formula  space group  case  theory  remark  result  experiment
milotaite (PdSbSe)  -  -  r2SCAN  -  net magnetic moment 0.00 μB/atom  -
half-Heusler ScPtSb  -  elements: metals  r2SCAN  -  energy of the cheapest swap of two unlike atoms 4.89 eV  -
Ti3Ge2C2  R-3m  -  r2SCAN  -  formation energy -0.70 eV/atom  -
Al$_{4}$SnSb$_{2}$Te  I$\bar{4}$  -  r2SCAN+rVV10  -  volume 29.6 Å³/atom  -
C$_{2}$O$_{5}$F$_{2}$  P4$_{1}$2$_{1}$2  -  DD-RSH-CAM  -  computed band gap 11.79 eV  -
Sn8Ga31TcSb16Te7I  Cm  -  r2SCAN+rVV10  the magnetic order is undecided  largest atomic moment 0.67 μB; magnetisation 0.01 T; lead of parallel spins over the best other order 0.0 meV per magnetic atom  -
TiTaO3N  P21/c  ion: Cu, by: interstitial, directions: 1  HSE06 (on a learned potential's structures, which DFT didn't relax again where its forces were small, with any size correction from that potential's own relaxations, and in HSE06's lattice)  -  migration barrier for interstitial Cu along the easiest path, by HSE06 1.23 eV  -
beta-GaN  -  -  HSE06  -  formation energy -0.55 eV/atom  GaN (P63mc): formation enthalpy = -160 kJ/mol